Simulation summary

## ZnSnAsSb in Cc, (010) face, 8.6 Å thick layer
HSE06 results
electron affinity: 4.25 eV

## CoCuSn$_4$ intermetallic in R$\bar{3}$m, (11$\bar{2}$0) face, 8.8 Å thick layer
LDA results
remark: doubtful: it includes the strain energy of another functional's geometry
surface energy: 0.84 J/m2